Computed values

| Crystal | Space group | Case | Functional | Remark | N↑ − N↓ summed over all Hf atoms [electrons] | N↑ − N↓ summed over all O atoms [electrons] | N↑ − N↓ summed over all Sr atoms [electrons] |
|---|---|---|---|---|---|---|---|
| o-HfO₂ | Pca2₁ | Hf-site Sr paired with Hf-site Sr, charge state -1, total spin 1/2, approximate point group C1 | DD-PBE0 on HSE06 geometries | the electron may be partly the host's own | -0.01 | 0.99 | 0.02 |